crystal	space group	functional	remark	ΔE_mix vs. I4/mmm Ti2Cu3 and I4/mmm Ti2Ag3 [meV per atom]
Ti4Cu5Ag intermetallic	Cmmm	PBEsol	doubtful: the cell and its end members may not have kept one structure	36.15